According to PBEsol on HSE06 geometries, Ta in an interstitial position (Ta$_{\mathrm{i}}$) in zinc-blende gallium monoarsenide (charge +1, spin 1, about C3v symmetry, nucleus: Ga with 4 As at 2.39 to 2.61 Å and 1 Ta at 2.52 Å, 2.52 Å from the atom with the most spin) (remark: the isotropic part lacks core polarization) has an isotropic ⁶⁹Ga hyperfine coupling a of -85.9 MHz and an axial ⁶⁹Ga hyperfine coupling b (A∥ = a + 2b) of 0.36 MHz. At the HSE06 (partly with r2SCAN force constants) + T-matrix level, La on Si's site in 4H-SiC (space group P63mc) (4H polytype, quasi-cubic (k) Si site, neutral, 1 unpaired electron) (remark: not checked against measurements; leaves out scattering by the defect's spin or reorientation; from a small supercell, whose images affect the defect strongly; the force constants are rough) shows a lowest resonant phonon-scattering frequency (sharp or broad, from the scattering phase shifts) of 2.2 THz. At the r²SCAN level, one impact of a neutral 15 eV Ar atom on pristine GaN(10-10) (incident along the normal, aimed at a point 0.1 Å from the middle of the widest gap between the top atoms, on a line that passes 1.64 Å from N at the top and 1.73 Å from Ga 0.3 Å below the top, slab at 0 K, at the moment of the greatest force on the projectile) (remark: not checked against measurements; one trajectory, not a mean) shows a potential energy (relative to the slab at rest and the projectile far away) of 10.04 eV. According to rev-vdW-DF2, volume diffusion of chlorine in rhodium (remark: the same calculation in r2SCAN missed its lab check) has an activation energy including any defect formation of 2.95 eV. At the rev-vdW-DF2 level, O$_3$ on the methylcyclopentadienyl-modified Ir(211) slab (initial MeCp surface density 1.6 per nm²) (supercell area of 1.82 nm²) (remark: this method missed its lab check on clean surfaces; includes a transfer of charge that depends on the cell, and is probably overstated; an adsorbed state may be short-lived; only a state on top of the layer, and a chemisorbed one may have been missed; it may split as it lands) shows an adsorption energy (negative if bound) of -0.87 eV. According to LDA, Ca-doped monoclinic Hf$_{0.25}$Zr$_{0.75}$O$_2$ (P21/c) with Ca on 3.12% of cation sites and charge-compensating vacancies on 1.56% of O sites (fully relaxed, single Zr$_{24}$Hf$_7$CaO$_{63}$ SQS) (remark: not checked against measurements) has an energy relative to the polar Pca21 phase of -35.3 meV per formula unit. At the r2SCAN-D4//ωB97X-D3(BJ) level, the gas-phase silylation reaction HfF$_4$ + SiHCl$_3$ → Hf(SiCl$_3$)F$_3$ + HF (remark: not checked against measurements; an atom bridges the metal and another atom in the product) shows a reaction enthalpy at 298 K of 220.3 kJ/mol. According to HISS, interstitial H near the interface of Al2O3 on cation-terminated In0.5Ga0.5As(001) (0.1 Å into the amorphous Al2O3 from interface 1, the upper cation-terminated (001) face of In0.5Ga0.5As against Al2O3, bonded to 1 O at charge +1, bonded to 1 O at charge -1, Fermi level at the VBM of In0.5Ga0.5As, against H2 molecules) (remark: one site in one model; not checked against measurements) has a formation energy (charge +1) of -0.86 eV. At the ωB97X-D3(BJ) level, the first-order saddle point along the gas-phase silylation pathway from RhCl₃ + SiHCl₃ to Rh(SiCl₃)Cl₂ + HCl (S = 0 pathway) shows a H-Cl distance (forming bond) of 1.84 Å and a H-Cl Mayer bond order (forming bond) of 0.25. At the RPBE on r2SCAN geometries level, Au diffusing interstitially in zirconium boride (space group P6/mmm) (remark: not checked against measurements) shows an energy of the true interstitial above the lowest form, where it takes a host atom's site of 4.43 eV. According to DD-r2SCAN, Ti incorporated on the Si sublattice paired with a Si-on-N antisite defect (Ti$_{\mathrm{Si}}$–Si$_{\mathrm{N}}$) in beta-trisilicon tetranitride (ground-state structure at each charge state q) (remark: the spin is unsure; the supercell may bias an open shell's anisotropy; not checked against measurements) has a lowest principal value of the elastic dipole (positive if it expands the crystal) (charge +2, Fermi level at the valence band top) of -2.4 eV, a middle principal value of the elastic dipole (positive if it expands the crystal) (charge +2, Fermi level at the valence band top) of 0.6 eV and a highest principal value of the elastic dipole (positive if it expands the crystal) (charge +2, Fermi level at the valence band top) of 17.0 eV. According to r2SCAN+rVV10, the reaction O-H* + SiH3Cl → O-SiH3* + HCl (first ligand exchange) on (0001) surface of α-Al$_2$O$_3$, hydroxylated with 15.3 bridging OH per nm² (cell area 1.37 nm²) (remark: not checked against measurements) has an adsorption energy before reaction (negative if bound) of -0.45 eV, a reaction energy (from the separated reactants to the separated products) of -0.02 eV and a reaction energy (from the separated reactants to the separated products, at the best site found) of -0.22 eV. At the r2SCAN with half a core hole level, an O atom (neighbours Ga at 2.04 Å (which has 5 O), In at 2.21 Å (6 O), In at 2.27 Å (6 O), In at 2.29 Å (6 O)) in amorphous mixed oxide of indium, gallium and zinc in the atomic proportions 2:1:2 (non-defective cell, melt-quench realization 7, spectrum broadened by 1 eV, photon energies calibrated using the experimental ZnO peak) (remark: not checked against measurements; a learned potential made the glass) shows a peak cross-section of the O K-edge absorption (1st of 2 peaks) of 1.01 Mb and a peak cross-section of the O K-edge absorption (2nd of 2 peaks) of 0.97 Mb. At the HSE level, Mg on Si's site next to N on O's site in alpha-quartz SiO2 (space group P3221) (in its lowest form at each charge) (remark: the supercell may bias an open shell's anisotropy; not checked against measurements) shows a slope of the formation energy with tensile biaxial strain in the (001) plane (charge 0) of 142 meV/%, a slope of the formation energy with tensile strain under uniaxial stress along [100] (charge 0, minimum over orientations) of -74 meV/% and a slope of the formation energy with tensile strain under uniaxial stress along [100] (charge 0, maximum over orientations) of 209 meV/%. According to RPBE on rescaled r2SCAN geometries, B in an interstitial position (B$_{\mathrm{i}}$) in cobalt monosilicide (space group P2$_1$3) (lowest-energy site, B coordinated by 3 Si and 4 Co, B from B$_2$H$_6$ with H$_2$ as by-product) (remark: not checked against measurements) has a solution energy (without zero-point energy) of 2.78 eV and a solution energy (with zero-point energy from r2SCAN) of 2.48 eV. According to optB88-vdW//rev-vdW-DF2, the reaction Mo((CH3)3CN)2(N(CH3)2)2* → Mo((CH3)3CN)(N(CH3)2)2* + (CH3)3CN* on Mo(110) precovered with 24.0 B per nm² (1.75 nm² cell) (remark: the same calculation in rev-vdW-DF2 missed its lab check on clean surfaces' barriers; the saddle has no imaginary mode on a rigid slab; the surface itself rearranges; the search may have missed a lower arrangement of the layer; DFT didn't follow the whole path) has an activation barrier from the adsorbed reactant of 1.29 eV.